First-principles data

crystal & space group & case & theory & remark & change in the work of rigid separation from the pure host value, per oxygen atom [eV] & σ$_{max}$ of the rigid traction–separation curve (estimated at the PBEsol peak position) [GPa] & relative change in maximum cleavage stress compared with the pristine crystal, estimated at the PBEsol peak-stress separation [%] \\
\hline
Co & P63/mmc & cleavage through a sheet of interstitial O in the (0001) plane, 4.78 O per nm² or 1 per 4 primitive cells of the plane, neutral cell, cut between atomic planes 1.98 Å apart & RPBE on rescaled PBEsol geometries & not checked against measurements & -2.41 & 19.6 & -32.3 \\